Simulation summary

r²SCAN predicts that Ca6AuO8 [I4/mmm] has a magnetic moment per atom of 0.00 Bohr magnetons per atom.

r²SCAN gives tetragonal Pt3Si [I4/mcm] a magnetic moment per atom of 0.00 Bohr magnetons per atom.

r2SCAN+U gives orthorhombic Ni5PtO8 [Immm] a magnetic moment per atom of 0.00 Bohr magnetons per atom.

r2SCAN+rVV10 predicts that orthorhombic TiSn3Sb5 [Pma2] has a magnetic moment per atom of 0.00 Bohr magnetons per atom.

r²SCAN predicts that MnCoAl2 [P4/mmm] has a magnetic moment per atom of 0.50 Bohr magnetons per atom.

r²SCAN predicts that monoclinic Sr8CaAu6O12 [C2/m] has a magnetic moment per atom of 0.00 Bohr magnetons per atom.

r2SCAN+U gives triclinic DyNiPtO4 [P1] (remark: 4f moments left out) a magnetic moment per atom of 0.03 Bohr magnetons per atom.

r²SCAN predicts that CuW2O6 [Amm2] has a magnetic moment per atom of 0.00 Bohr magnetons per atom.

r²SCAN predicts that orthorhombic NaTlIn4 [Immm] has a magnetic moment per atom of 0.00 Bohr magnetons per atom.

r2SCAN+rVV10 predicts that H4Si5C2O8 [I-4] has a magnetic moment per atom of 0.00 Bohr magnetons per atom.

r2SCAN+rVV10 predicts that AuNbSbTe4 [P21/c] has a magnetic moment per atom of 0.00 Bohr magnetons per atom.

r²SCAN gives tetragonal Ni4Pd4Te [I4/mmm] a magnetic moment per atom of 0.36 Bohr magnetons per atom.